First-principles data

Crystal	Case	Theory	Remark	Result
Ge dangling bond (backed by two Ge and one Si) with added F near the interface of SiO2 on relaxed Si0.25Ge0.75(001)	0.5 Å from interface 2 on the Si0.25Ge0.75 side	HISS	one site in one model; the site was built around H, so may be tight; a lower structure may be missing; not checked against measurements	passivation reaction energy relative to F2 molecules, with the Fermi level at Si0.25Ge0.75 midgap (negative if exothermic) -4.08 eV; reaction energy for defect + HF → passivated defect + 1/2 H2 (negative if exothermic), Fermi level at midgap of Si0.25Ge0.75 -1.04 eV
N vacancy with added 2 F near the interface of pseudomorphic Al0.25Ga0.75N on GaN(0001)	1.0 Å into the Al0.25Ga0.75N from interface 1, the Ga face, (0001), of GaN against Al0.25Ga0.75N	r2SCAN	one site in one model; not checked against measurements	passivation reaction energy relative to F2 molecules, with the Fermi level at GaN midgap (negative if exothermic) -6.85 eV; passivation reaction energy (negative if exothermic) from 2 HF, releasing H2 (Fermi level at mid-gap of GaN) -1.21 eV
O vacancy decorated with 2 F atoms near the (001) interface of monoclinic HfO2 on amorphous SiO2	6.2 Å from interface 1 on the amorphous SiO2 side	HISS	one site in one model; includes a wider rearrangement of the stack; not checked against measurements	passivation reaction energy (negative if exothermic) exchanging atoms with F2 molecules (Fermi level at mid-gap of monoclinic HfO2) -7.04 eV; passivation reaction energy (negative if exothermic) from 2 HF, releasing H2 (Fermi level at mid-gap of monoclinic HfO2) -0.96 eV
N on O's site with added F near the interface of amorphous Al2O3 on amorphous InGaZnO4	0.2 Å into the amorphous InGaZnO4 from interface 1	HISS	one site in one model; includes a wider rearrangement of the stack; its depth differs with its charge; not checked against measurements	E_reaction (passivation, F2 reservoir) at EF = E_midgap of amorphous InGaZnO4, negative for exothermic -3.14 eV; reaction energy for passivating the defect with HF and liberating 1/2 H2, Fermi level at the middle of the amorphous InGaZnO4 band gap (exothermic negative) -0.10 eV
As vacancy carrying 2 added F near the interface of an Al2O3 layer on As-terminated In0.5Ga0.5As(001)	1.1 Å deep in In0.5Ga0.5As, interface 1, top As-terminated In0.5Ga0.5As(001)/Al2O3 interface	HSE06	one site in one model; not checked against measurements	passivation reaction energy relative to F2 molecules, with the Fermi level at In0.5Ga0.5As midgap (negative if exothermic) -9.33 eV; passivation reaction energy (negative if exothermic) from 2 HF, releasing H2 (Fermi level at mid-gap of In0.5Ga0.5As) -3.52 eV
V_N–F complex near the Si3N4/polar GaN interface	3.4 Å inside the a-Si3N4 layer, measured from interface 1 with the Ga-face (0001) of GaN	HSE06	one site in one model; not checked against measurements	passivation reaction energy relative to F2 molecules, with the Fermi level at GaN midgap (negative if exothermic) -4.45 eV; reaction energy for defect + HF → passivated defect + 1/2 H2 (negative if exothermic), Fermi level at midgap of GaN -1.54 eV
nitrogen dangling bond with three Ga neighbours plus an added F atom, near the interface of an Al2O3 on GaN(0001) stack	1.3 Å inside GaN from interface 2, Al2O3/GaN on the (000-1) N face	HISS	one site in one model; the site was built around H, so may be tight; a lower structure may be missing; the passivant doesn't stay bonded at the defect; the defect moves or rebonds away from this site; not checked against measurements	passivation reaction energy relative to F2 molecules, with the Fermi level at GaN midgap (negative if exothermic) -2.02 eV; reaction energy for defect + HF → passivated defect + 1/2 H2 (negative if exothermic), Fermi level at midgap of GaN 1.02 eV
regular Sn-Al bond with added F near the interface of amorphous Al2O3 on SnO(001)	0.7 Å from interface 1 on the SnO side	HSE06+D3(BJ)	one site in one model; the passivant doesn't stay bonded at the defect; not checked against measurements	passivation reaction energy relative to F2 molecules, with the Fermi level at SnO midgap (negative if exothermic) -3.56 eV; reaction energy for defect + HF → passivated defect + 1/2 H2 (negative if exothermic), Fermi level at midgap of SnO -0.66 eV